Calculated properties

crystal  space group  system  functional  remark  result
antiperovskite Sr3SnO  Pm-3m  +1.5% shear strain between [110] and [001]  MACE-MPA-0+D3(BJ) (machine-learned potential)  -  strain energy 0.825 meV per atom; σ_shear 0.663 GPa
In3Al3P4As2  P3m1, no. 156  biaxial ε∥ = +2%, (0001) plane  GFN1-xTB (tight binding)  -  strain energy 6.466 meV per atom; half-trace of the in-plane stress tensor (compression negative) 2.204 GPa
Si2C3  Imma, no. 74  biaxial ε∥ = +0.8%, (010) plane  GFN1-xTB (tight binding)  -  strain energy 3.179 meV per atom; half-trace of the in-plane stress tensor (compression negative) 5.527 GPa
PbGe3O8  C2/m, no. 12  uniaxially strained by +1.6% along [010]  PET-OMat-S+D3(BJ) (machine-learned potential)  -  strain energy 2.375 meV per atom; uniaxial stress (+ tensile, − compressive) 4.428 GPa
CoPtCu5  R3m, no. 160  biaxial ε∥ = -2.4%, (0001) plane  GGA-PBEsol  doubtful  strain energy 19.43 meV per atom
TiTa7  P4/mmm  +1% uniaxial strain along [001]  EAM (force field)  -  strain energy 0.680 meV per atom; uniaxial stress (+ tensile, − compressive) 1.242 GPa
Heusler TiCo2Al  Fm-3m, no. 225  uniaxially strained by +1% along [001]  SevenNet-0 (machine-learned potential)  -  strain energy 0.234 meV per atom; uniaxial stress (+ tensile, − compressive) 0.606 GPa
ordered ZnS0.5Se0.25Te0.25  Pm, no. 6  biaxial ε∥ = -1.6%, (001) plane  Stillinger-Weber (force field)  -  strain energy 5.587 meV per atom; half-trace of the in-plane stress tensor (compression negative) -2.468 GPa